triclinic PbCu6MnW8O32 in P1
functional: r²SCAN+U
bulk elastic modulus: 116 GPa